DFT results

Task: estimate the PW91 result for L12 Fe₃Ni (at 3 GPa).
Answer: density of states within about 0.2 eV of the Fermi level 1.269 states/eV per atom, mean Fermi velocity 2.549 10⁵ m/s, spin polarisation near the Fermi level -44.67 % and largest spin moment on one atom 2.561 μB

Q: What does PBEsol give for CoTi (Pm-3m, cubic) (remark: not the ground state; doubtful)?
A: The density of states within about 0.2 eV of the Fermi level is 1.066 states/eV per atom and the largest spin moment on one atom is 0.750 μB.